CaCl2I4RbV [#5] was studied in HSE06, where its magnetic moment equals 0.22 μB per atom. Within WC, intermetallic Sc4CoNi3 [#123] is found to have a magnetic moment of 0.05 μB per atom. intermetallic Co7Pt3 [#12] was studied in PBEsol, where its magnetic moment equals 1.31 μB per atom. Within HSE03, a (100)-oriented surface of nickel gallium oxide NiGaO3 [#148] (8.2 Å film) is found to have a magnetic moment of 0.20 μB per atom.